Simulation summary

Q: What does r2SCAN + Kubo-Greenwood on PBEsol geometries give for random substitution of nickel by vanadium in nickel monosilicide (space group #62) (12.0 per 100 lattice sites, or 24% of the Ni sites, begun with parallel moments, atoms at rest, averaged over directions) (remark: some moments ended antiparallel, which may not be the lowest order; a cell changed shape, which a film might not allow; this functional tends to overestimate metals' moments)?
A: The residual electrical resistivity of the up-spin subband alone (initial moments taken as spin up) is 460 μΩ-cm and the residual electrical resistivity of the down-spin subband alone (initial moments taken as spin up) is 430 μΩ-cm.